Calculated properties

## Ti₂ZrGe (P4₂/n)
DFT (r2SCAN) results
mass per unit volume: 5.82 g/cm^3
ΔE vs. competing phases: 117 meV/atom
E_coh per atom: 5.24 eV per atom
total DOS at the Fermi energy: 0.57 per eV per atom

## Cd₂Ba (Imma)
r2SCAN+rVV10 results
mass per unit volume: 6.47 g/cm^3
E_coh per atom: 2.00 eV per atom
total DOS at the Fermi energy: 0.563 per eV per atom

## Al₂Fe₃Ge (P3̄m1)
DFT (r2SCAN) results
mass per unit volume: 6.67 g/cm^3
ΔE vs. competing phases: 132 meV/atom
E_coh per atom: 4.24 eV per atom
total DOS at the Fermi energy: 0.67 per eV per atom

## Hf₄Ca₄O₁₁ (Pm)
DFT (r2SCAN) results
mass per unit volume: 6.86 g/cm^3
ΔE vs. competing phases: 68 meV/atom
E_coh per atom: 6.89 eV per atom

## MgTaPd6 (P4/mmm)
DFT (r2SCAN) results
mass per unit volume: 11.53 g/cm^3
ΔE vs. competing phases: 8 meV/atom
E_coh per atom: 4.83 eV per atom
total DOS at the Fermi energy: 0.36 per eV per atom

## GaTa₃Si (Cmmm)
DFT (r2SCAN) results
mass per unit volume: 13.30 g/cm^3
ΔE vs. competing phases: 22 meV/atom
E_coh per atom: 6.80 eV per atom
total DOS at the Fermi energy: 0.29 per eV per atom

## AuPd₂La (P4/mmm)
DFT (r2SCAN) results
mass per unit volume: 11.65 g/cm^3
ΔE vs. competing phases: 77 meV/atom
E_coh per atom: 4.62 eV per atom
total DOS at the Fermi energy: 0.23 per eV per atom

## Mo₂ZnO₄ (Fd3̄m)
r2SCAN+U results
mass per unit volume: 6.34 g/cm^3
ΔE vs. competing phases: -16 meV/atom

## VNi6Ge (P4/mmm)
DFT (r2SCAN) results
mass per unit volume: 9.02 g/cm^3
ΔE vs. competing phases: 12 meV/atom
E_coh per atom: 4.78 eV per atom
total DOS at the Fermi energy: 0.65 per eV per atom

## Zn4TeSe3 (R3m)
r2SCAN+rVV10 results
mass per unit volume: 5.46 g/cm^3
ΔE vs. competing phases: 23 meV/atom
E_coh per atom: 2.90 eV per atom

## Ir₅CoMg₂B₂ (P4/mbm)
DFT (r2SCAN) results
mass per unit volume: 14.16 g/cm^3
ΔE vs. competing phases: -34 meV/atom
E_coh per atom: 6.05 eV per atom
total DOS at the Fermi energy: 0.35 per eV per atom

## Hg₈Mg₇CaO₁₆ (C2/m)
DFT (PBEsol) results
mass per unit volume: 7.84 g/cm^3
ΔE vs. competing phases: 9 meV/atom

## Ag₂Pm₃ (P4/mmm)
DFT (r2SCAN) results
mass per unit volume: 7.87 g/cm^3
ΔE vs. competing phases: 10 meV/atom
total DOS at the Fermi energy: 0.88 per eV per atom

## Ru₂Mn₂Cu₃CaO₁₂ (C2/m)
DFT (r2SCAN) results
mass per unit volume: 6.22 g/cm^3
ΔE vs. competing phases: 24 meV/atom
E_coh per atom: 4.88 eV per atom
total DOS at the Fermi energy: 0.24 per eV per atom

## ZrTa3N6 (Ia-3)
DFT (r2SCAN) results
mass per unit volume: 10.00 g/cm^3
ΔE vs. competing phases: 39 meV/atom
E_coh per atom: 7.20 eV per atom
total DOS at the Fermi energy: 0.36 per eV per atom

## La2SnO (Cmcm)
r2SCAN+rVV10 results
mass per unit volume: 6.26 g/cm^3
ΔE vs. competing phases: 27 meV/atom
E_coh per atom: 5.78 eV per atom
total DOS at the Fermi energy: 0.09 per eV per atom

## Sn₇Be₁₆MoGe₈As₃₂ (P4̄)
HSEsol results
mass per unit volume: 5.13 g/cm^3
ΔE vs. competing phases: 47 meV/atom

## TaCuRb₂S₄ (Fddd)
DFT (r2SCAN) results
mass per unit volume: 3.95 g/cm^3
ΔE vs. competing phases: -13 meV/atom
E_coh per atom: 4.41 eV per atom

## Zn₆La₂Ge₃ (P6̄2m)
DFT (r2SCAN) results
mass per unit volume: 7.02 g/cm^3
ΔE vs. competing phases: -18 meV/atom
E_coh per atom: 3.08 eV per atom
total DOS at the Fermi energy: 0.10 per eV per atom

## Al₂Zn₃S₆ (R3)
DFT (r2SCAN) results
mass per unit volume: 3.22 g/cm^3
ΔE vs. competing phases: 25 meV/atom
E_coh per atom: 3.76 eV per atom

## Mo₅₄N (P4̄m2), no spin
DFT (r2SCAN) results
mass per unit volume: 10.10 g/cm^3
E_coh per atom: 5.59 eV per atom
total DOS at the Fermi energy: 0.576 per eV per atom

## Pb₄Sb₂Te₇ (R3̄m)
r2SCAN+rVV10 results
mass per unit volume: 7.46 g/cm^3
ΔE vs. competing phases: 13 meV/atom
E_coh per atom: 3.07 eV per atom

## Pd₅CuSe₈ (F4̄3m)
DFT (r2SCAN) results
mass per unit volume: 7.03 g/cm^3
ΔE vs. competing phases: 19 meV/atom
E_coh per atom: 3.50 eV per atom
total DOS at the Fermi energy: 0.50 per eV per atom

## CrSO₄F (C2/c)
r2SCAN+U results
mass per unit volume: 3.46 g/cm^3
ΔE vs. competing phases: -5 meV/atom

## C₄O₂N₁₀ (P2₁2₁2₁)
r2SCAN+rVV10 results
mass per unit volume: 1.92 g/cm^3
ΔE vs. competing phases: 818 meV/atom
E_coh per atom: 4.75 eV per atom

## ScTaP₂O₁₂S (Cc)
DFT (r2SCAN) results
mass per unit volume: 3.43 g/cm^3
ΔE vs. competing phases: 17 meV/atom
E_coh per atom: 5.86 eV per atom

## Ag₁₈Cu₅₄F (P4mm), no spin
DFT (r2SCAN) results
mass per unit volume: 9.44 g/cm^3
E_coh per atom: 3.56 eV per atom
total DOS at the Fermi energy: 0.286 per eV per atom

## MgGeTeO₆ (P312)
r2SCAN+rVV10 results
mass per unit volume: 5.53 g/cm^3
ΔE vs. competing phases: 3 meV/atom
E_coh per atom: 4.69 eV per atom

## MgSnSb2 (I-42d)
r2SCAN+rVV10 results
mass per unit volume: 4.68 g/cm^3
ΔE vs. competing phases: 22 meV/atom
E_coh per atom: 2.91 eV per atom

## Gd2Al3 (R-3m)
DFT (r2SCAN) results
mass per unit volume: 5.83 g/cm^3
ΔE vs. competing phases: 52 meV/atom
E_coh per atom: 4.24 eV per atom
total DOS at the Fermi energy: 0.47 per eV per atom

## Ti₁₆Hf₁₆BC₃₁ (P4/mmm), no spin
DFT (r2SCAN) results
mass per unit volume: 9.08 g/cm^3
E_coh per atom: 7.49 eV per atom
total DOS at the Fermi energy: 0.129 per eV per atom

## Mg₂B (P3̄m1)
DFT (r2SCAN) results
mass per unit volume: 2.09 g/cm^3
ΔE vs. competing phases: 21 meV/atom
E_coh per atom: 3.27 eV per atom
total DOS at the Fermi energy: 0.26 per eV per atom